## La4AsP2N (Cmcm)
r2SCAN+rVV10 results
formation energy per atom: -1.65 eV atom⁻¹

## Na3YbSi2O7 (P6_3/m)
r²SCAN results
formation energy per atom: -2.81 eV atom⁻¹

## MgIrGa2 (P21/c)
r²SCAN results
formation energy per atom: -0.55 eV atom⁻¹

## HfTiRh2 (P4/mmm)
r²SCAN results
formation energy per atom: -0.83 eV atom⁻¹

## AmZr7O16 (P1)
r²SCAN results
formation energy per atom: -3.63 eV atom⁻¹

## VRh2Ir8 (C2/m)
r²SCAN results
formation energy per atom: -0.19 eV atom⁻¹

## Nb3AuSn (P2_1/m)
r²SCAN results
formation energy per atom: -0.12 eV atom⁻¹

## Fe2Ni7Zn2 (P-1)
r²SCAN results
formation energy per atom: -0.07 eV atom⁻¹